Within r²SCAN, the (01-11) surface of RbZn2Sb2 (P-3m1) is found to have an E_vac − EF of 3.9 eV.
Within Boltzmann equation in r2SCAN, Sc2Al4WO12 (R-3) (temperature: 300) is found to have an avg. lattice thermal conductivity (LTC) at room temperature with the r2SCAN meta-GGA of 10.7 W/m·K, a lattice contribution to the thermal conductivity along the least conducting axis at room temperature, calculated by solving the BTE with the r²SCAN functional of 10.52 W/m·K, a lattice thermal conductivity anisotropy ratio κ_max/κ_min at room temperature (BTE, r2SCAN) of 1.04, a mean ratio of phonon line width to phonon frequency at room temperature (DFT-BTE, r2SCAN) of 1.23 % and a fractional contribution of intermode tunnelling to κph at room temperature from the phonon Boltzmann equation in r2SCAN of 5.86 %.
Within r²SCAN, Sc2AsS (R-3m) is found to have a shear modulus of 66 GPa and a modulus of elasticity of 160 GPa.
ZnGa2SnP4 (I-42m) (temperature: 300, grain: 20) was studied in r²SCAN, where its max. principal κL (300 K, BTE, r2SCAN) equals 50.92 W/m·K, its Tr(κL)/3 of the isotopically pure material at room temperature (BTE, r2SCAN functional) equals 57.26 W/m·K, its proportion of heat-carrying phonon scattering due to four-phonon interactions in an r2SCAN BTE calculation at room temperature equals 13.0 %, its mean free path above which phonons carry half of the heat at room temperature (Boltzmann transport, r²SCAN) equals 537.5 nm, its κ_lat along the a axis at room temperature from the phonon Boltzmann equation in r2SCAN equals 50.92 W/m·K and its b-axis lattice thermal conductivity at room temperature from the Boltzmann transport equation with r2SCAN equals 50.92 W/m·K.